Simulation summary

Within GGA-PBEsol, a neutral Zr vacancy in HfZrO4 (space group P21/c) (36-atom cell) is found to have an average outward displacement of the defect's nearest neighbors of 0.167 Å and a maximum host-atom displacement of 0.406 Å.
Within WC, a (11-20)-oriented surface of CuPt-ordered Ga₂PAs (thickness t = 4.0 Å) is found to have an E_vac − E_CBM of 3.67 eV.
A (11-20)-oriented surface of GaAlN₂ (space group P3m1) (thickness t = 4.8 Å) was studied in RPBE, where its VBM depth below vacuum equals 5.30 eV.
Within HSE06@PBE, Ge (space group Cmcm) (remark: doubtful: the step to a band edge, which was taken from another method's bands, may not hold here) is found to have a calculated Eg of 0.66 eV.
Within GGA-PBE, the (100) surface of MgZnO2 (space group Pmn21) (6.5 Å film) is found to have an E_vac − E_CBM of 3.58 eV.
Within GGA-PBE, an ultrathin sheet of PbGeS₃ (space group P2₁/c) (1L) is found to have a calculated Eg of 2.24 eV. Experimentally, bulk PbGeS3 (monoclinic, P21/c) has a band gap of 2.57 eV.
MoSTe (space group P63mc) was studied in PET-OMat-S+D3(BJ) (machine-learned potential), where its E_f equals -0.61 eV per atom.
Within GGA-PBE, a (100)-oriented surface of La₄N₂S₃ (space group Pnnm) (thickness t = 6.8 Å) (remark: doubtful: the cells may differ in a second way, such as a distortion that only some of them made, so their differences needn't come from the stated change) is found to have a slab thickness between the outermost nuclei of 8.621 Å.